- gas-phase dissociation GaF3(SMe2) → GaF3 + Me2S: r²SCAN-D4//ωB97X-D3(BJ) (remark: not checked against measurements) bond cleavage energy at 0 K 1.43 eV
- cleavage of the CuF–F bond in gas-phase CuF<sub>2</sub>: r²SCAN-D4//ωB97X-D3(BJ) (remark: not checked against measurements) bond cleavage energy at 0 K 4.03 eV
- gas-phase dissociation c-C4HF7 → C4HF6 (SMILES F[C]1C(F)C(F)(F)C1(F)F) + F, parent molecule: heptafluorocyclobutane: r²SCAN-D4//ωB97X-D3(BJ) (remark: not checked against measurements) bond cleavage energy at 0 K 4.75 eV
- loss of SiH<sub>3</sub> from Si<sub>2</sub>H<sub>5</sub> to give SiH<sub>2</sub> in the gas phase: CCSD(T)//ωB97X-D3(BJ) (remark: not checked against measurements) bond cleavage energy at 0 K 2.39 eV
- cleavage of the AlCl–H bond in gas-phase AlHCl: ωB97M-V//ωB97X-D3(BJ) (remark: not checked against measurements) bond cleavage energy at 0 K 1.34 eV
- cleavage of the Si(SiH<sub>3</sub>)–H bond in gas-phase SiH<sub>3</sub>SiH: CCSD(T)//ωB97X-D3(BJ) (remark: not checked against measurements) bond cleavage energy at 0 K 3.19 eV
- cleavage of the InClBr–Br bond in gas-phase InClBr<sub>2</sub>: r²SCAN-D4//ωB97X-D3(BJ) (remark: not checked against measurements) bond cleavage energy at 0 K 3.13 eV
- the gas-phase dissociation ZrMeF3 → ZrMeF2 + F: ωB97M-V//ωB97X-D3(BJ) (remark: not checked against measurements) bond cleavage energy at 0 K 6.86 eV
- loss of CF<sub>3</sub> from Al(CF<sub>3</sub>)<sub>2</sub> to give Al(CF<sub>3</sub>) in the gas phase: PBE0-D3(BJ)//ωB97X-D3(BJ) (remark: not checked against measurements) bond cleavage energy at 0 K 1.64 eV
- reaction CF<sub>3</sub>CF=CH<sub>2</sub>(g) → CF<sub>3</sub>CFCH(g) + H(g), parent molecule: 2,3,3,3-tetrafluoropropene: CCSD(T)//ωB97X-D3(BJ) (remark: not checked against measurements) bond cleavage energy at 0 K 4.93 eV
- the gas-phase dissociation WH2Cl4 → WH2Cl3 + Cl: PBE0-D3(BJ)//ωB97X-D3(BJ) (remark: not checked against measurements; a structure keeps a stray imaginary mode) bond cleavage energy at 0 K 2.73 eV
- gas-phase dissociation GaMe(CF3) → Ga(CF3) + CH3: CCSD(T)//ωB97X-D3(BJ) (remark: not checked against measurements) bond cleavage energy at 0 K 1.26 eV
- cleavage of the FCO–H bond in gas-phase HCOF: B2GP-PLYP-D3(BJ)//ωB97X-D3(BJ) (remark: not checked against measurements) bond cleavage energy at 0 K 4.21 eV
- loss of one Ge atom from Ge(SiH<sub>3</sub>) to give SiH<sub>3</sub> in the gas phase: r²SCAN-D4//ωB97X-D3(BJ) (remark: not checked against measurements; an atom's spin-orbit lowering may be too small) bond cleavage energy at 0 K 2.30 eV
- the gas-phase dissociation GeCl3(OEt) → GeCl3 + OEt: PBE0-D3(BJ)//ωB97X-D3(BJ) (remark: not checked against measurements; a structure keeps a stray imaginary mode) bond cleavage energy at 0 K 3.40 eV
- the gas-phase dissociation RuCp(allyl)(CO) → Ru(allyl)(CO) + Cp: PBE0-D3(BJ)//ωB97X-D3(BJ) (remark: not checked against measurements) bond cleavage energy at 0 K 4.20 eV